Computed values

According to SevenNet-0 (machine-learned potential), hexagonal Zr4InO2Se (P-6m2) has a heat of formation of -1.48 eV atom⁻¹.
According to PBEsol, trigonal Cd6Zn2SSe7 (P3m1) has a heat of formation of -0.58 eV atom⁻¹.
At the PBEsol level, monoclinic HgGa2S2Se2 (C2) (at 2 GPa) (remark: doubtful) shows a one-third of the trace of the high-frequency dielectric tensor of 8.148 and a directionally averaged long-wavelength refractive index of 2.854.
At the TM level, ScGaAl2N4 (Cmmm) shows a cell volume per atom of 9.4 Å³/atom.
At the PBEsol level, InAl3PAs3 (Pmm2) (-3% uniaxial strain along [010], other dimensions held) shows a lowest optical-branch frequency at the BZ center (negative for an imaginary mode) of 51.69 cm^-1.
At the HSE06 level, HgMg3S2Te2 (P3m1) shows a calculated min. direct gap of 1.304 eV and a reciprocal of the direction-averaged inverse hole effective mass of 0.298 mₑ.
According to r²SCAN+D3(BJ), monoclinic K2GaScO4 (P2/m) has a static dielectric constant κ of 14.0.
According to PBEsol, CsKNaLiTe2 (Pmm2) has a static dielectric constant κ of 10.5.
According to LDA, triclinic BeZnI3Br (P1) (remark: doubtful) has an electron effective mass of 0.56 mₑ.
According to PET-OMat-S (machine-learned potential), monoclinic K2Na2GeO4 (C2/m) has a cell volume per atom of 15.3 Å³/atom.
According to LDA, triclinic LiS8 (P-1) has a calculated band gap of 0.00 eV.
According to PBEsol, CoSb2-type IrN2 has a lowest optical-branch frequency at the BZ center (negative for an imaginary mode) of 176.5 cm^-1.
At the PBEsol level, orthorhombic LiTlBr2 (Cmcm) shows a lowest optical-branch frequency at the BZ center (negative for an imaginary mode) of -29.16 cm^-1, a one-third of the trace of the high-frequency dielectric tensor of 4.249 and a directionally averaged long-wavelength refractive index of 2.061.
At the r2SCAN level, NaAgLiSb (P63mc) (-1% biaxial strain in the (0001) plane) shows a cell volume per atom of 21.6 Å³/atom.
According to r2SCAN, tetragonal YZrIr2Al (I-4m2) (+2.4% uniaxial strain along [001], other dimensions held) has an electronic DOS in a window of about ±0.2 eV centered on the Fermi energy of 0.683 states/eV per atom, a strain energy of 8.168 meV atom⁻¹ and a σ (uniaxial, tension positive) of 5.249 GPa.
At the HSE06 level, tetragonal AuAlS2 (I-42d) shows a lowest optical-branch frequency at the BZ center (negative for an imaginary mode) of -36.52 cm^-1.
At the PBEsol level, hexagonal ScZr5 (P-62m) shows an electronic DOS in a window of about ±0.2 eV centered on the Fermi energy of 0.742 states/eV per atom, an isotropic shear modulus μ (Hill approximation) of 44.08 GPa, an E_Hill of 114.0 GPa, a C11 of 153.6 GPa, a C12 of 51.41 GPa and a C13 of 63.49 GPa.
According to r2SCAN, cubic IrNiCuAl (F-43m) has an electronic DOS in a window of about ±0.2 eV centered on the Fermi energy of 0.432 states/eV per atom, a ⟨vF⟩ of 4.718 10⁵ m/s, a ħω_p (directional average) of 5.202 eV and a direction-averaged resistivity scaling figure of merit (ρ0λ) of 11.33 10⁻¹⁶ Ω m².
According to r2SCAN, zircon LuVO4 has a one-third of the trace of the high-frequency dielectric tensor of 4.143, a directionally averaged long-wavelength refractive index of 2.035 and an optical birefringence (extraordinary minus ordinary) of 0.179.
According to r²SCAN-L, tetragonal AgCuZn2 (I4/mmm) has an electronic DOS in a window of about ±0.2 eV centered on the Fermi energy of 0.258 states/eV per atom and a ⟨vF⟩ of 13.44 10⁵ m/s.
According to PBEsol, trigonal KGeP (P3m1) has an electron effective mass of 0.26 mₑ.
According to GFN1-xTB (tight binding), trigonal CSi3 (P-3m1) has a lowest optical-branch frequency at the BZ center (negative for an imaginary mode) of 53.69 cm^-1.
According to GW (G0W0@HSE06), cubic KNbF6 (Fm-3m) has a calculated band gap of 11.33 eV.
According to PBEsol, tetragonal Ti5Ir (P4/mmm) has a basal-plane resistivity scaling figure of merit (ρ0λ) of 6.278 10⁻¹⁶ Ω m², an out-of-plane (c-axis) ρλ product of 23.22 10⁻¹⁶ Ω m², a Poisson's ratio (Voigt–Reuss–Hill average) of 0.308, a longitudinal sound speed in the polycrystalline material of 5.481 km s⁻¹, a vt (polycrystal) of 2.888 km s⁻¹ and an elastic Debye temperature θD of 382.6 K.